At the r2SCAN+D3(BJ)-ATM level, the (112̄0) Zr₂Nb₂CN₃ surface [R3m] (4.8 Å film) shows a work function φ of 3.32 eV.

At the r2SCAN+rVV10 level, SrGaP [Pnma] shows a formation enthalpy of -0.96 eV per atom.

At the BLYP level, the (110) surface of Ca3Al2Ge4 [C2/m] (3.8 Å film) shows an ionisation energy of 2.64 eV.

According to rMS-RPBEl, silicon at the arsenic position (Si_As) in Al₄P₃As [P3m1] (1 in 4) has a substitutional energy of 2.17 eV.

At the HSE level, Sn₃SiSe₈ [C222] (remark: doubtful: it includes the strain energy of another functional's geometry) shows a formation enthalpy of -0.12 eV per atom.

According to SevenNet-0 (machine-learned potential), cadmium at the scandium position (Cd_Sc) in ScInGaN₃ [Cc] (1 in 6) has a substitutional energy of 4.82 eV.

According to rMS-RPBEl, the (101̄0) MgRuAs surface [P6̄2m] (11.6 Å film) has an average DOS within approximately ±0.2 eV of the Fermi level of 0.583 states/eV per atom.

At the r²SCAN level, a neutral molybdenum antisite on the bromine site (Mo_Br) in Mo₃S₃Br [R3̄] (28-atom cell) shows a mean outward NN displacement Δr around the defect of -0.025 angstrom and a largest host-atom relaxation distance of 0.119 angstrom.

According to GGA-PBEsol, hafnium at the zirconium position (Hf_Zr) in ZrTiF₆ [R3̄m] (1 in 4) has a length of lattice vector a of 5.744 angstrom, a c-axis length of 14.07 angstrom, a doped-site bond distance d_avg, averaged over the 6 nearest neighbours of 2.012 angstrom and a relative change in volume per atom of 0.085 %.

According to GGA-PBEsol, sodium at the barium position (Na_Ba) in Ruddlesden-Popper Ba₂SnO₄ [I4/mmm] (1 in 10) has a net magnetic moment of the simulation cell (spin only) of 1 μ_B and a maximum spin magnetic moment on a single atom of 0.105 μ_B.

At the r²SCAN level, a neutral vacancy on the zirconium sublattice (v_Zr) (site 1 of 2) in Zr₃V₂C₅ [R3̄m] (40-atom cell, from the pure elements) shows a ΔE_f of 8.11 eV.

According to GGA-PBEsol, neutral hydrogen at an interstitial site (Hᵢ) in Mg₈Rh₂Au [P1̄] (33-atom cell) has an average DOS within approximately ±0.4 eV of the Fermi level of 0.341 states/eV per atom.